First-principles data

Compound; System; Functional; r_B–Cl (bond formed during the reaction) [Å]; Mayer bond order of the B–Cl bond formed in the reaction
transition state for gas-phase ligand exchange between HfCl4 and BBr3 to give HfBrCl3 and BBr2Cl; reaction step 1 of 2 on the singlet potential energy surface; ωB97X-D3(BJ); 2.44; 0.33
the product complex of the gas-phase ligand exchange RhHCl2 + BH3 → RhH2Cl + BH2Cl; triplet; ωB97X-D3(BJ); 1.88; 0.92